Crystal & Space group & System & Functional & Remark & net μ$_{spin}$ per cell [μB] & max. atomic spin moment m$_{s}$ [μB] \\
\hline
cubic NbCrBa$_{2}$O$_{6}$ & Fm$\bar{3}$m & neutral Ba vacancy, calculated in a cell of 40 atoms & GGA-PBEsol & not the ground state & 10 & 2.066 \\
alpha-MoNiO$_{4}$ & - & substitutional Pt impurity at the Mo site (site 1 of 2), 1-in-4 replacement & GGA-PBEsol & - & 8 & 1.500 \\
hexagonal InYO$_{3}$ & P6$_{3}$cm & substitutional Dy impurity at the Y site (site 2 of 2), 1-in-6 replacement & GGA-PBEsol & - & 5.016 & 4.863 \\
monoclinic K$_{2}$S$_{2}$O$_{5}$ & P2$_{1}$/m & substitutional N impurity at the O site (site 1 of 3), 1-in-20 replacement & r²SCAN & - & 1 & 0.131 \\
Cs3IrF6 & C2/m & Ba substituting for Cs (6-fold site), 1 in 9 & r²SCAN & - & 1 & 0.639 \\
orthorhombic MnMg$_{3}$O$_{4}$ & Pmmm & substitutional N impurity at the O site (site 1 of 3), 1-in-16 replacement & B3LYP & doubtful & 0.000 & 4.479 \\
tetragonal In$_{3}$Sc$_{2}$YN$_{6}$ & P4mm & neutral Sc vacancy (site 1 of 2), calculated in a cell of 48 atoms & GGA-PBEsol & - & 1.004 & 0.276 \\
trigonal LaSrNaF$_{6}$ & P3 & substitutional O impurity at the F site (next to 8 F, 1 La, 1 Na and 2 Sr), dopant: O, 5.56% & PBEsol+D3 & - & 1 & 0.924 \\